compound, functional, remark, formation energy (against CH4(g) and H2(g)) [eV]
CH3C(C)CHC(CH)CH3 adsorbed on Ru(0001), optB88-vdW//rev-vdW-DF2, the same calculation in rev-vdW-DF2 missed its lab check, 4.62